First-principles data

With r2SCAN+rVV10, we obtain for Cu$_2$HgSiTe$_3$Se (Cm) an energy of formation of -0.17 eV/atom. In the lab, MgBr2 (P-3m1) shows a formation enthalpy of -524 kJ/mol (298 K). With HSE06+D3, we obtain for MgBr$_2$ (Ibam) an energy of formation of -1.53 eV/atom.